DFT results

Q: What does rev-vdW-DF2 give for CCHCHCCCHO* → CCHCHCCCO* + H* on Mo(111) (remark: not checked against measurements)?
A: The reaction energy with each species adsorbed separately is -0.27 eV.

Task: estimate the rev-vdW-DF2 result for the reaction RuO(dmpd)* → RuO* + dmpd* on Ru(0001) (dmpd: 2,4-dimethylpentadienyl) (remark: this method puts whole depositions too far uphill).
Answer: reaction energy with each species adsorbed separately -0.04 eV